PBEsol run on orthorhombic NiSi (010) (space group Pmmn), film thickness 8.2 Å finished: surface energy γ = 1.92 J/m2
MACE-MPA-0 (machine-learned potential) run on tetragonal CuNiCo (100) (space group I4mm), film thickness 6.2 Å finished: surface energy γ = 2.15 J/m2
PBE run on Al2BAs3 (space group P3m1), (11-20) surface, 5.7 Å film (remark: doubtful: it includes the strain energy of another functional's geometry) finished: surface energy γ = 0.49 J/m2
PET-OMat-S (machine-learned potential) run on YSc (space group P-6m2), (11-20) surface, 10.3 Å film finished: surface energy γ = 0.99 J/m2
LDA run on rutile TiO₂ (101), film thickness 7.4 Å (remark: doubtful: it includes the strain energy of another functional's geometry) finished: surface energy γ = 1.50 J/m2 [experiment: TiO2 (rutile, P42/mnm): mean surface energy 2.2 J/m² (surface enthalpy)]
WC run on orthorhombic NbTaHfC₃ (010) (space group Imm2), film thickness 6.7 Å (remark: doubtful: it includes the strain energy of another functional's geometry) finished: surface energy γ = 1.83 J/m2
SevenNet-0 (machine-learned potential) run on orthorhombic In₃PAs₂ (100) (space group Imm2), film thickness 6.4 Å finished: surface energy γ = 0.45 J/m2
MS2 run on monoclinic GaAl₂In₃P₃As₃ (010) (space group Cm), film thickness 12.3 Å (remark: doubtful: it includes the strain energy of another functional's geometry) finished: surface energy γ = 0.76 J/m2
SevenNet-0 (machine-learned potential) run on eta-AuSn4 (space group Ccce), (110) surface, 5.7 Å film finished: surface energy γ = 0.19 J/m2
rSCAN run on trigonal AlGaNP (112̄0) (space group P3m1), film thickness 7.1 Å (remark: doubtful: it includes the strain energy of another functional's geometry) finished: surface energy γ = 0.46 J/m2
PBEsol run on tetragonal CuAg₂Co (110) (space group P4mm), film thickness 5.8 Å finished: surface energy γ = 1.42 J/m2
AM05 run on hexagonal HfN (101̄0) (space group P6₃/mmc), film thickness 13.6 Å (remark: doubtful: it includes the strain energy of another functional's geometry) finished: surface energy γ = 2.50 J/m2
PET-OMAD-S (machine-learned potential) run on rhombohedral TiWC₂ (101̄0) (space group R3̄m), film thickness 3.5 Å finished: surface energy γ = 2.90 J/m2
r2SCAN run on alpha-ThSi2-type SrSi₂ (100), film thickness 4.4 Å (remark: doubtful: it includes the strain energy of another functional's geometry) finished: surface energy γ = 0.90 J/m2
PBEsol run on rhombohedral ZnCd₄Te₅ (112̄0) (space group R3m), film thickness 4.5 Å finished: surface energy γ = 0.23 J/m2
PBE+D3(BJ) run on HgZn2Se3 (space group Imm2), (100) surface, 6.1 Å film (remark: doubtful: it includes the strain energy of another functional's geometry) finished: surface energy γ = 0.48 J/m2
PET-OMAD-S (machine-learned potential) run on trigonal Al₂NP (112̄0) (space group P3m1), film thickness 5.2 Å finished: surface energy γ = 0.80 J/m2
EAM (force field) run on L12 Cu₃Au (111) (space group Pm3̄m), film thickness 4.4 Å finished: surface energy γ = 1.32 J/m2
PBEsol run on vacancy-ordered double perovskite HfCs₂Cl₆ (111), film thickness 6.0 Å finished: surface energy γ = 0.06 J/m2
revPBE run on monoclinic GaAlO₃ (100), film thickness 20.9 Å (remark: doubtful: it includes the strain energy of another functional's geometry) finished: surface energy γ = 0.66 J/m2
PBE run on rhombohedral Al₂Tl₂AuCo (112̄0) (space group R3̄m), film thickness 8.4 Å finished: surface energy γ = 0.82 J/m2
PW91 run on orthorhombic GaCa (100) (space group Cmcm), film thickness 7.9 Å (remark: doubtful: it includes the strain energy of another functional's geometry) finished: surface energy γ = 0.71 J/m2
LDA run on GaAl2PAs2 (space group Imm2), (100) surface, 8.0 Å film (remark: doubtful: it includes the strain energy of another functional's geometry) finished: surface energy γ = 0.93 J/m2
PBEsol run on trigonal FeCrTe₂ (101̄0) (space group P3̄m1), film thickness 3.5 Å finished: surface energy γ = 0.74 J/m2